Crystal; Case; Theory; Δμ⊥ per cell after the step vs. the surface before it (positive outward, any gas product removed) [e Å]
α-cristobalite SiO2(101) with 4.9 single silanols per nm²; "reaction O-SiH2I* + OH → O-SiHI* + H2O (hydrogen abstraction by a radical; following O-H* + SiH2I2 → O-SiH2I* + HI; the grafted Si is bonded to one O of the surface), 1.63 nm² cell"; r2SCAN+rVV10; 0.02